DFT results

forsterite (Mg2SiO4) (Pnma, #62), face: (2 0 1) / DFT-r2SCAN / surface energy of the lowest termination of (201): 1.45 J/m²